With optB88-vdW, we obtain for a two-dimensional (2D) nanosheet of GeHfO3 an ionization energy of 5.84 eV.
With PBE+D3, we obtain for Sb substituting for Hg (next to 4 Te) in Cd2Hg2SeTe3 (R3m) (1 in 8) (remark: doubtful: it includes the strain energy of another functional's geometry) a substitutional energy of 1.09 eV.
With GGA-PBE, we obtain for tetragonal SnHfO4 (P-42_1m) a volume per atom of 12.7 Å³/atom.
With PBE+D4, we obtain for a (110) film of GaN (about 11 Å thick, with B for the outermost Ga) a computed bandgap energy of 1.32 eV.
Calculations on the tetragonal NiPtK4H4 (110) surface (P4/mmm) (5.7 Å film) with GGA-PBEsol yield a surface energy per unit area of 0.23 J/m².
Calculations on the (11-20) surface of NaMoO2 (R-3m) (7.1 Å film) with GGA-PBE (remark: doubtful: it includes the strain energy of another functional's geometry) yield a surface energy per unit area of 1.02 J/m².
Calculations on B2 RuTi (Pm-3m) with GGA-PBEsol yield a density of states within about 0.4 eV of the Fermi energy of 0.295 states/eV per atom.
With SevenNet-0 (machine-learned potential), we obtain for rhombohedral Sn2KRbO3 (R-3m) a bulk elastic modulus of 19 GPa.
With revPBE+D3(BJ), we obtain for a neutral Bi vacancy (site 2 of 5) in Bi5SbTe6 (P3m1) (36-atom cell) (remark: doubtful: the moment doesn't fit the electron count, so bands are partly filled on this k-mesh) a cell spin magnetic moment of 0.768 μB and a largest atomic spin magnetic moment of 0.078 μB.
Calculations on the zinc-blende SiGe (110) surface (9.8 Å film, hydrogen-capped) with r2SCAN meta-GGA yield a computed bandgap energy of 1.32 eV. As measured, Si0.5Ge0.5 (alloy, amorphous) has an optical gap of 1.43 eV (film, hydrogenated a-Si,Ge:H, about 50 at.% Ge, magnetron sputtered, Tauc plot).
With GGA-PBE, we obtain for orthorhombic CuY2NaS4 (Cmcm) (remark: doubtful: it includes the strain energy of another functional's geometry) a heat of formation of -1.66 eV/atom.
Calculations on the trigonal AlGaInAs3 (11-20) surface (P3m1) (6.2 Å film) with rVV10 (remark: doubtful: it includes the strain energy of another functional's geometry) yield a surface energy per unit area of 0.71 J/m².
With GGA-PBE, we obtain for a neutral Li_{i} center in tetragonal InB2P2As (I-4m2) (30-atom cell, from the pure elements) (remark: doubtful: it includes the strain energy of another functional's geometry) a formation energy E_f of 1.34 eV.
Calculations on the monoclinic TiHf (100) surface (C2) (10.5 Å film) with DFT-LDA (remark: doubtful: it includes the strain energy of another functional's geometry) yield a surface energy per unit area of 2.46 J/m².
Calculations on TaV2MoO6 (R3) with r2SCAN meta-GGA (remark: doubtful: the run may have ended in a false, metastable or unconverged electronic or spin state) yield a volumetric mass density of 7.456 g/cc, a mean NN distance of 2.009 Å, a lattice constant a of 4.879 Å, a c lattice constant of 15.38 Å, a mean V–neighbor distance (6 nearest neighbors) of 2.065 Å and a mean Ta–neighbor distance (6 nearest neighbors) of 2.021 Å.
With HSE06@PBE, we obtain for a two-dimensional (2D) nanosheet of orthorhombic MoWSSe3 (Pmn2_1) (3 layers) a computed bandgap energy of 1.31 eV.